Computed values

Q: What does HSE06 give for Cr_Al in α-aluminum oxide (charge +1, spin 1, about C1 symmetry, nucleus: Cr with 6 O at 1.84 to 1.96 Å, part of the defect and with the most spin) (remark: not checked against measurements)?
A: The quadrupole coupling eQVzz/h of ⁵³Cr is -37.8 MHz and the field-gradient asymmetry η is 0.33.